Calculated properties

compound  symmetry  case  functional  result
FeV2S6  C2/m  -  PBEsol+DMFT  maximum long-time d-shell magnetic moment in the paramagnetic phase 0.274 μ_B; max. instantaneous d moment 1.766 μ_B; m*/m_band 1.227
CsPbInBr5Cl  P1  at 1.5 GPa  r2SCAN  electron effective mass 0.71 mₑ